First-principles data

Formula, Space group, System, Method, ⟨d(Si–O)⟩ over 2 O neighbors of the defect Si [Å]
monoclinic HfO2, #14, "Si_Hf–V_Hf complex, q = -3, point group C1", PBEsol at r²SCAN's lattice, 1.591